Computed values

Crystal, Space group, Method, Magnetic moment per atom [μB per atom]
Co2 Fe2 Mn1 Ni1 Pd1 Pt1, R3m, DFT-PBEsol, 1.7